Relaxed structures from a DFT study of Cu on In's site at the perfect screw dislocation in InP (F-43m)

They can include metastable forms and reference structures, such as a clean host or a free molecule. Learned potentials proposed many of the starting structures, and made any amorphous part.

The defect in the dipole's cell (CuIn287P288), relaxed in r2SCAN:
576
Lattice="22.1075 -20.4519 2.0873 21.4886 20.4519 -2.0897 0 0 16.707" pbc="T T T"
In 31.318 10.642 -1.02
P 14.391 9.721 -0.799
P 28.894 9.839 -0.793
In 14.389 7.166 -0.699
P 26.485 6.427 -0.577
P 21.643 9.806 -0.57
In 16.8 10.587 -0.644
In 24.05 10.683 -0.606
P 16.802 13.142 -0.627
In 26.458 14.113 -0.643
P 19.246 6.375 -0.534
In 21.651 7.251 -0.506
P 24.047 13.24 -0.546
In 19.205 14.021 -0.525
In 19.278 3.824 -0.36
In 26.501 3.874 -0.38
P 19.188 16.572 -0.367
P 24.105 2.993 -0.305
In 21.583 17.463 -0.336
In 17.107 0.404 -0.026
In 42.404 0.416 0.003
P 21.5 20.007 -0.03
P 14.776 -0.536 0.059
In 6.024 0.497 0.106
In 24.206 0.45 0.052
P 29.082 -0.396 0.161
In 21.886 -2.984 0.309
In 31.483 0.477 0.315
P 26.75 -3.801 0.435
In 14.702 -3.077 0.422
P 5.917 3.035 0.418
In 37.41 3.726 0.456
In 29.168 -2.95 0.575
P 12.35 -4.05 0.743
P 35.021 2.793 0.671
In 8.326 3.846 0.684
In 12.285 -6.568 0.822
P 8.328 6.413 0.79
P 31.625 -7.254 0.867
In 32.544 7.229 0.928
P 10.746 9.774 1.024
P 32.546 9.791 1.03
In 10.745 7.21 1.139
P 9.836 -7.251 1.182
In 34.06 -6.496 1.17
P 34.08 -3.958 1.178
P 30.117 6.461 1.261
In 13.167 10.59 1.256
In 27.686 10.709 1.322
P 13.232 2.888 1.389
In 30.115 3.919 1.396
P 15.614 6.338 1.427
P 27.695 13.269 1.408
In 15.579 13.996 1.447
P 11.157 -0.615 1.528
In 18.023 7.204 1.539
In 25.273 7.287 1.513
P 18.016 9.76 1.463
P 25.275 9.843 1.468
In 20.424 10.633 1.521
P 4.944 -3.781 1.637
In 36.465 -3.069 1.569
In 7.343 -2.876 1.563
In 15.628 3.78 1.597
P 22.869 6.406 1.589
P 20.416 13.188 1.564
In 22.82 14.065 1.563
P 27.728 3.003 1.688
P 22.791 16.617 1.735
P 20.493 2.963 1.76
In 22.89 3.851 1.763
P 36.368 -0.547 1.982
In 13.466 0.38 2.015
P 18.205 -0.47 2.133
In 38.752 0.347 2.066
In 20.595 0.419 2.099
In 2.387 0.455 2.08
P 7.242 -0.355 2.172
P 25.454 -0.402 2.155
In 27.872 0.468 2.237
P 20.811 -17.49 2.402
In 23.208 -16.602 2.412
P 23.118 -3.833 2.415
In 18.285 -3.02 2.402
P 15.886 -3.898 2.536
In 25.524 -2.948 2.491
P 38.657 2.893 2.498
In 4.719 3.879 2.524
P 23.178 -14.048 2.567
In 18.326 -13.269 2.609
In 25.585 -13.181 2.649
In 20.733 -9.828 2.62
P 20.73 -7.268 2.568
In 23.138 -6.389 2.582
P 32.72 -0.327 2.627
P 15.919 -14.155 2.717
P 18.325 -10.706 2.672
P 25.581 -10.622 2.678
P 27.989 -7.196 2.728
In 15.893 -6.453 2.673
P 30.395 -3.792 2.716
In 11.041 -3.021 2.702
In 27.988 -9.75 2.82
P 9.556 3.124 2.844
In 33.673 3.761 2.845
In 13.484 -9.864 2.89
P 13.488 -7.308 2.925
In 30.407 -6.349 2.905
P 33.763 6.335 2.955
In 32.775 -2.852 3.061
In 9.489 0.588 3.093
In 31.328 10.674 3.156
P 35.28 -7.31 3.29
In 8.627 -6.33 3.315
P 11.984 6.347 3.278
P 31.298 2.941 3.389
In 11.99 3.775 3.402
In 28.897 7.31 3.375
P 14.382 9.765 3.381
P 28.903 9.865 3.385
P 8.666 -3.757 3.514
In 14.393 7.202 3.483
In 16.797 10.611 3.535
In 26.461 14.097 3.531
Cu 31.022 0.727 3.595
P 19.244 6.356 3.645
P 26.492 6.444 3.592
P 21.646 9.794 3.608
In 24.053 10.671 3.57
P 16.786 13.167 3.554
P 24.051 13.226 3.628
P 37.668 -3.908 3.67
P 16.855 2.917 3.734
In 26.502 3.889 3.746
In 21.649 7.237 3.671
In 19.194 14.031 3.656
In 40.064 -3.031 3.814
In 3.703 -2.95 3.774
In 19.261 3.8 3.819
P 19.162 16.585 3.814
In 21.562 17.468 3.846
P 24.109 2.999 3.864
In 34.882 0.375 4.001
P 40.009 -0.486 4.113
P 3.539 -0.416 4.16
P 21.822 -0.447 4.192
In 16.903 0.381 4.159
In 42.389 0.412 4.165
In 5.911 0.457 4.248
In 24.201 0.452 4.184
P 21.466 20.013 4.16
P 14.464 -0.488 4.263
P 29.192 -0.301 4.334
P 24.428 -17.451 4.482
In 19.565 -16.659 4.514
P 19.502 -3.878 4.497
In 21.901 -2.995 4.481
P 26.771 -3.782 4.611
In 14.638 -3.034 4.598
P 5.946 3.02 4.597
In 37.385 3.732 4.621
P 19.549 -14.1 4.68
P 26.805 -14.017 4.743
In 21.955 -13.217 4.662
P 21.952 -10.657 4.711
P 17.116 -7.31 4.744
P 24.362 -7.222 4.688
In 19.519 -6.433 4.654
In 29.174 -2.834 4.719
In 14.697 -13.301 4.836
In 17.114 -9.867 4.774
In 24.362 -9.781 4.754
In 26.773 -6.339 4.786
P 34.967 2.869 4.817
In 29.212 -13.161 4.931
P 14.709 -10.742 4.93
P 29.214 -10.603 4.923
P 12.197 -3.777 4.892
In 8.328 3.968 4.904
P 31.631 -7.218 5.032
In 12.232 -6.371 4.991
P 8.319 6.503 4.978
In 32.54 7.229 5.083
In 31.635 -9.779 5.152
P 34.007 -3.794 5.238
P 10.749 9.81 5.195
P 32.546 9.791 5.2
In 34.038 -6.35 5.292
In 10.757 7.244 5.308
P 9.833 -7.212 5.364
In 30.098 3.913 5.425
P 30.112 6.47 5.437
In 13.153 10.675 5.419
In 27.684 10.698 5.504
P 13.218 2.826 5.6
P 15.612 6.314 5.594
P 18.02 9.755 5.63
P 25.274 9.836 5.648
P 27.681 13.253 5.593
In 15.553 14.044 5.616
In 36.408 -2.989 5.712
In 7.369 -2.922 5.713
In 18.02 7.196 5.712
In 25.277 7.28 5.686
In 20.428 10.631 5.693
P 20.424 13.188 5.731
In 22.831 14.067 5.733
P 4.957 -3.802 5.807
P 27.712 3.047 5.849
In 15.617 3.75 5.783
P 22.873 6.403 5.767
P 20.497 2.961 5.934
In 22.892 3.849 5.931
P 22.808 16.622 5.896
P 36.342 -0.448 6.032
In 9.468 0.552 6.046
P 18.21 -0.481 6.229
In 20.595 0.415 6.233
In 38.742 0.372 6.188
In 27.729 0.496 6.206
P 7.128 -0.416 6.298
P 25.366 -0.414 6.324
In 2.369 0.452 6.293
In 13.363 0.345 6.45
P 20.803 -17.494 6.572
In 23.2 -16.609 6.582
P 23.116 -3.837 6.601
In 18.274 -3.026 6.558
P 23.182 -14.052 6.74
P 15.877 -3.91 6.667
In 25.522 -2.958 6.652
P 38.656 2.91 6.656
In 4.712 3.875 6.674
In 18.317 -13.267 6.784
In 25.588 -13.175 6.825
In 20.732 -9.828 6.8
P 20.729 -7.269 6.753
In 15.892 -6.465 6.829
In 23.137 -6.393 6.76
P 15.909 -14.148 6.897
P 18.323 -10.705 6.855
P 25.586 -10.617 6.852
P 27.998 -7.195 6.901
P 30.425 -3.773 6.877
P 33.064 -0.457 6.945
In 13.481 -9.863 7.019
In 27.998 -9.755 6.99
P 13.479 -7.306 7.019
P 9.546 2.988 6.971
In 33.763 3.791 6.987
In 30.414 -6.334 7.075
In 11.047 -3.128 7.134
P 33.762 6.358 7.129
In 32.828 -2.939 7.34
In 31.321 10.645 7.334
P 35.235 -7.202 7.449
P 11.97 6.347 7.442
In 8.608 -6.352 7.509
In 11.943 3.779 7.549
P 14.385 9.752 7.509
P 11.158 -0.613 7.62
P 31.3 3.159 7.563
In 14.387 7.191 7.635
In 28.895 7.295 7.552
P 28.897 9.847 7.571
P 8.617 -3.794 7.728
In 16.794 10.612 7.694
In 24.06 10.677 7.748
P 16.788 13.171 7.698
In 26.465 14.105 7.714
P 37.615 -3.851 7.827
In 31.084 0.673 7.756
P 19.257 6.372 7.82
P 26.488 6.446 7.779
In 21.662 7.247 7.847
P 21.652 9.802 7.785
P 24.054 13.234 7.808
In 19.198 14.032 7.816
In 3.721 -2.94 7.938
P 16.893 2.928 7.914
In 26.489 3.895 7.918
In 40.029 -3.011 7.99
P 24.102 3.001 8.047
In 19.287 3.821 7.996
P 19.174 16.587 7.958
In 21.576 17.465 8.003
In 35.099 0.372 8.211
P 39.921 -0.465 8.295
P 3.626 -0.402 8.333
In 17.115 0.402 8.331
In 42.323 0.413 8.343
P 21.475 20.011 8.29
P 14.782 -0.535 8.414
P 21.773 -0.438 8.379
P 28.925 -0.391 8.418
In 24.161 0.457 8.373
In 6.025 0.496 8.459
P 24.417 -17.45 8.658
In 19.565 -16.65 8.681
P 19.481 -3.867 8.671
In 21.884 -2.987 8.655
In 21.959 -13.217 8.833
In 19.507 -6.424 8.829
P 26.763 -3.793 8.791
In 14.704 -3.077 8.775
P 5.918 3.034 8.77
In 37.42 3.763 8.786
P 19.553 -14.093 8.85
P 26.805 -14.019 8.919
P 21.958 -10.658 8.885
In 24.367 -9.784 8.93
P 17.099 -7.293 8.923
P 24.365 -7.224 8.865
In 29.183 -2.933 8.892
In 14.695 -13.262 9.007
In 17.105 -9.854 8.95
In 26.777 -6.354 8.961
P 35.012 2.873 8.975
In 8.326 3.846 9.035
In 29.207 -13.145 9.139
P 14.687 -10.697 9.103
P 29.213 -10.589 9.112
P 12.352 -4.049 9.096
P 8.328 6.413 9.14
P 31.633 -7.209 9.214
In 12.287 -6.567 9.175
In 31.639 -9.779 9.336
In 32.559 7.225 9.273
P 10.748 9.775 9.369
P 32.549 9.786 9.386
P 9.839 -7.249 9.539
In 34.031 -6.337 9.53
In 10.745 7.21 9.487
P 33.984 -3.745 9.579
P 30.122 6.476 9.631
In 13.174 10.587 9.574
P 13.234 2.887 9.739
In 30.061 3.94 9.692
In 27.693 10.7 9.689
P 15.615 6.34 9.757
P 18.014 9.765 9.797
P 25.279 9.842 9.831
P 27.698 13.263 9.77
In 15.581 14.003 9.786
In 36.421 -3.019 9.942
In 7.346 -2.879 9.915
P 11.16 -0.616 9.883
In 15.629 3.781 9.941
In 18.022 7.208 9.882
In 25.279 7.286 9.875
In 20.422 10.636 9.866
P 20.414 13.192 9.902
In 22.821 14.066 9.908
P 4.949 -3.788 9.989
P 27.697 3.056 10.041
P 22.875 6.407 9.95
P 20.503 2.964 10.121
In 22.9 3.854 10.124
P 22.791 16.619 10.073
P 36.274 -0.471 10.337
In 13.469 0.38 10.369
In 38.707 0.389 10.418
In 2.37 0.452 10.418
P 18.213 -0.468 10.495
P 7.245 -0.359 10.522
P 25.382 -0.411 10.494
In 20.604 0.422 10.467
In 27.733 0.533 10.451
P 20.792 -17.491 10.745
In 23.196 -16.607 10.76
P 23.112 -3.833 10.768
In 18.286 -3.019 10.755
In 25.517 -2.958 10.832
P 38.65 2.928 10.843
P 23.175 -14.05 10.917
P 20.73 -7.265 10.921
In 23.137 -6.391 10.932
P 15.887 -3.897 10.89
In 4.712 3.871 10.874
In 18.331 -13.258 10.956
In 25.584 -13.181 10.999
P 18.328 -10.698 11.023
P 25.586 -10.619 11.031
In 20.736 -9.825 10.971
In 15.894 -6.453 11.025
P 15.919 -14.127 11.059
P 28.001 -7.183 11.087
P 30.441 -3.757 11.099
In 11.042 -3.023 11.057
In 13.486 -9.863 11.239
In 27.995 -9.745 11.173
P 9.553 3.119 11.195
In 33.848 3.772 11.173
P 13.489 -7.308 11.278
In 30.426 -6.347 11.266
P 33.779 6.335 11.311
In 9.489 0.584 11.446
In 31.333 10.664 11.514
P 35.287 -7.309 11.589
P 11.983 6.339 11.625
In 8.629 -6.333 11.673
P 31.374 3.116 11.742
P 14.388 9.74 11.702
In 32.847 -3.077 11.791
In 11.988 3.769 11.751
In 14.396 7.183 11.819
In 28.907 7.285 11.758
P 28.911 9.843 11.756
P 8.666 -3.76 11.87
In 16.798 10.599 11.874
In 24.046 10.673 11.924
P 16.797 13.156 11.884
In 26.455 14.099 11.884
P 37.688 -3.893 11.992
P 19.237 6.36 11.994
P 26.497 6.445 11.966
In 21.643 7.241 12.024
P 21.639 9.798 11.958
P 24.045 13.23 11.98
In 19.202 14.031 11.997
In 3.704 -2.951 12.119
P 16.854 2.92 12.085
In 26.507 3.898 12.146
P 19.181 16.585 12.149
In 40.087 -3.017 12.153
P 24.121 3.001 12.234
In 19.26 3.803 12.173
In 21.579 17.471 12.189
P 40.015 -0.469 12.434
P 3.534 -0.417 12.496
In 16.906 0.384 12.516
In 42.402 0.419 12.497
In 31.106 0.757 12.465
P 21.482 20.017 12.493
P 14.467 -0.489 12.618
P 21.846 -0.439 12.563
P 28.918 -0.406 12.608
In 35.32 0.418 12.586
In 5.907 0.452 12.592
In 24.231 0.459 12.581
P 24.419 -17.454 12.829
In 21.901 -2.989 12.838
In 19.571 -16.65 12.861
P 19.503 -3.873 12.851
P 5.939 3.013 12.947
P 19.55 -14.092 13.03
In 21.958 -13.215 13.013
P 24.355 -7.225 13.041
In 19.521 -6.429 13.007
P 26.739 -3.795 12.973
In 14.639 -3.035 12.952
In 37.454 3.782 12.997
P 26.797 -14.025 13.094
P 21.952 -10.656 13.063
In 17.119 -9.861 13.127
In 24.362 -9.786 13.106
P 17.117 -7.305 13.097
In 26.765 -6.359 13.145
In 29.159 -2.97 13.114
P 33.04 -0.676 13.136
In 14.715 -13.287 13.189
P 12.198 -3.781 13.247
P 35.046 2.905 13.21
In 29.206 -13.177 13.282
P 14.712 -10.733 13.284
P 29.206 -10.621 13.277
In 12.233 -6.376 13.346
In 8.322 3.955 13.256
P 8.311 6.487 13.331
P 31.636 -7.259 13.394
In 31.629 -9.821 13.507
In 32.566 7.207 13.458
P 10.749 9.774 13.551
P 32.548 9.771 13.558
P 9.834 -7.221 13.721
In 34.095 -6.589 13.699
P 34.175 -4.065 13.737
In 10.75 7.214 13.662
P 30.143 6.412 13.82
In 13.182 10.552 13.786
P 15.604 6.314 13.947
In 27.677 10.7 13.858
P 27.675 13.255 13.946
P 13.214 2.824 13.952
In 30.129 3.866 13.987
P 18.011 9.754 13.98
P 25.266 9.838 14.003
In 20.419 10.633 14.045
In 15.592 13.972 13.979
In 36.526 -3.075 14.114
In 7.365 -2.924 14.066
In 15.613 3.75 14.134
P 22.865 6.404 14.121
In 18.012 7.195 14.062
In 25.266 7.283 14.054
P 20.419 13.191 14.083
In 22.825 14.071 14.086
P 4.951 -3.799 14.159
P 27.732 3.019 14.24
P 20.496 2.963 14.288
In 22.891 3.851 14.298
P 22.805 16.627 14.252
In 9.462 0.547 14.398
P 36.592 -0.542 14.53
P 18.217 -0.477 14.586
P 7.12 -0.417 14.649
In 20.606 0.417 14.6
In 38.924 0.394 14.597
In 2.382 0.454 14.636
P 25.444 -0.404 14.709
In 27.832 0.499 14.749
In 13.358 0.343 14.801
P 20.803 -17.49 14.921
In 23.202 -16.609 14.933
In 18.274 -3.023 14.914
P 15.878 -3.911 15.022
P 23.113 -3.83 14.955
In 25.515 -2.955 15.029
P 38.693 2.918 15.029
In 4.711 3.87 15.026
P 23.179 -14.053 15.093
In 18.339 -13.248 15.14
P 20.731 -7.261 15.106
In 23.138 -6.388 15.116
In 25.585 -13.183 15.179
P 18.33 -10.69 15.21
P 25.577 -10.626 15.206
In 20.739 -9.82 15.154
In 15.892 -6.466 15.185
P 15.93 -14.114 15.258
In 27.99 -9.778 15.346
P 27.983 -7.219 15.258
P 30.419 -3.83 15.261
P 9.541 2.982 15.327
In 13.483 -9.87 15.379
P 13.478 -7.312 15.375
In 30.404 -6.396 15.438
P 33.068 -0.723 15.371
In 33.779 3.765 15.428
In 11.044 -3.131 15.488
P 33.774 6.334 15.505
In 32.892 -3.245 15.744
P 35.301 -7.358 15.834
P 11.967 6.336 15.803
In 8.604 -6.353 15.861
In 11.939 3.771 15.905
In 28.888 7.287 15.914
P 11.154 -0.615 15.972
P 31.393 2.923 16.026
P 8.614 -3.795 16.082
P 37.703 -3.931 16.209
In 3.719 -2.935 16.292
P 16.884 2.931 16.268
In 40.089 -3.03 16.35
In 35.229 0.288 16.575
P 40.036 -0.489 16.685
P 3.624 -0.397 16.687
P 21.804 -0.434 16.735
P 24.416 -17.45 17.01
In 19.596 -16.638 17.046
P 19.483 -3.865 17.025
P 19.561 -14.085 17.209
In 21.966 -13.212 17.19
P 21.957 -10.655 17.24
P 24.359 -7.227 17.219
In 19.509 -6.423 17.186
P 26.799 -14.026 17.273
In 17.105 -9.855 17.309
In 24.365 -9.785 17.286
P 17.1 -7.294 17.278
In 26.768 -6.359 17.318
In 14.704 -13.268 17.38
In 29.202 -13.161 17.493
P 14.689 -10.702 17.464
P 29.203 -10.609 17.468
In 31.631 -9.814 17.689
